Calculated properties

NpO6PtSr2 (C2/m, no. 12) by HSE06 -> calculated least direct gap 2.29 eV
Ca2O7Ru2 (Fd-3m, no. 227) by HSE06 -> calculated least direct gap 0.85 eV
Be2F8Na2Sr (R-3m, no. 166) by r2SCAN -> calculated least direct gap 8.13 eV
Ni3Rb2S4 (P6_3/mmc, no. 194) by HSE06 -> calculated least direct gap 2.57 eV, calculated band gap with spin-orbit coupling 2.29 eV